Simulation summary

WTa [Fd-3m], using the WMo cell parameters by HSE03 (remark: doubtful) -> mean magnitude of the group velocity on the Fermi surface 7.762 10⁵ m/s
BaAsF [Cmcm], +1% (001) biaxial strain by rev-vdW-DF2 -> strain energy E$_{s}$ 1.435 meV atom⁻¹, average in-plane normal stress (+ tensile, − compressive) 0.894 GPa
rhombohedral lanthanum iron oxide by r2SCAN+rVV10 (remark: doubtful: the average over energy may be far from the value at the Fermi level itself, and can even change the other way) -> density of states within about 0.2 eV of the Fermi energy 0.220 states/eV per atom
magnesium telluride [R3m], +1% equibiaxial strain in (0001), other strain components zero by hybrid DFT (HSE06) -> computed E$_{gap}$ 3.1 eV [lab value: unstrained MgTe (phase not stated): band gap 3.6 eV]
HfZr$_{3}$Zn$_{2}$ [P4mm], using the HfZr$_{3}$Au$_{2}$ cell parameters by DFT (r2SCAN) -> density of states within about 0.2 eV of the Fermi energy 0.833 states/eV per atom, directionally averaged bare plasma frequency 3.764 eV, ω$_{p}$ (basal plane) 4.104 eV, c-axis Drude plasma frequency 2.971 eV, direction-averaged resistivity scaling figure of merit (ρ$_{0λ}$) 13.92 10⁻¹⁶ Ω m², ρλ perpendicular to the c-axis 11.70 10⁻¹⁶ Ω m²
SnSi3 [Pmma], -1% uniaxial strain along [001] by GFN1-xTB (tight binding) -> strain energy E$_{s}$ 0.350 meV atom⁻¹, uniaxial stress σ (positive in tension) -0.607 GPa
ThOHCl [R-3m] by r2SCAN+D3(BJ) -> hole effective mass m$_{h}$* harmonically averaged over directions 0.938 mₑ
Sc$_{2}$CF$_{2}$ [R-3m] by r2SCAN+D3(BJ) -> conduction-band effective mass 0.68 mₑ
Zr2SSeTe2 [Imm2] by DFT (PBEsol) -> Hill-averaged shear modulus G$_{H}$ 15.55 GPa, Hill-averaged Young's modulus 40.60 GPa, ν (Hill average) 0.305, longitudinal wave velocity of the polycrystalline aggregate 3.196 km s⁻¹, transverse wave speed c$_{T}$ in a polycrystalline solid 1.692 km s⁻¹, Debye temperature (elastic) 185.5 K
YTiIrZn [F-43m] by LAK -> ΔH$_{f}$ -0.5 eV per atom
Fe$_{2}$IrAl$_{3}$ [P4/mmm] by rev-vdW-DF2 -> density of states within about 0.4 eV of the Fermi energy 0.769 states/eV per atom, spin polarisation near the Fermi level -45.17 %, largest single-site spin moment (m$_{max}$) 0.562 μB
Al2Si2O7 [C2/m] by mBJ (remark: doubtful) -> hole effective mass m$_{h}$* harmonically averaged over directions 3.056 mₑ
TiTe2 [R-3m] by r2SCAN+D3(BJ) (remark: without LO-TO splitting) -> maximum zone-center phonon frequency (no LO-TO splitting) 270 1/cm
KLiHgF$_{6}$ [P312] by DFT (LDA) -> density of states within about 0.2 eV of the Fermi energy 1.104 states/eV per atom
CsRb$_{3}$Au$_{2}$Bi$_{2}$ [Pm] by DFT (r2SCAN) -> highest zone-center phonon frequency of the computed cell 147.2 1/cm
In$_{4}$GaAs$_{4}$Sb [R3m] by PET-MAD-S 1.6 (machine-learned potential) -> lowest ω$_{opt}$(Γ) (< 0 if imaginary) 30.30 1/cm